amorphous phase of In-Ga-Zn-O with 1:1:4 cation stoichiometry, Zn atom (bonded to 4 O; 3.01 Å from the defect) at an O vacancy holding one H (charge +1; as H on metal; the missing O was bonded to 1 In and 2 Zn; nearest metals Zn at 1.8 Å, In at 2.0 Å, Zn at 3.0 Å, Zn at 3.1 Å and Ga at 3.1 Å) | r2SCAN (remark: such values missed their lab check; a learned potential made the glass) | quadrupole coupling C_Q of ⁶⁷Zn 25.2 MHz | field-gradient asymmetry η 0.14
low-density a-InGaZnO4 model with ρ = 4.75 g·cm⁻³, Zn atom (with a share of the trapped electrons; neighbours O at 1.91 Å; nearest metal Zn at 2.35 Å; 4.54 Å from the defect) at an O vacancy holding one H (charge -1; as H on metal; the missing O was bonded to 1 In, 2 Ga and 1 Zn; nearest metals Ga at 1.9 Å, Ga at 2.2 Å, In at 2.3 Å, Ga at 2.9 Å and Zn at 3.0 Å) | HSE06 on r²SCAN geometries (remark: such values missed their lab check; a learned potential made the glass; metals trap two of the electrons, and in HSE06 such forms are almost never as stable as charge +1) | quadrupole coupling C_Q of ⁶⁷Zn -49.5 MHz | field-gradient asymmetry η 0.09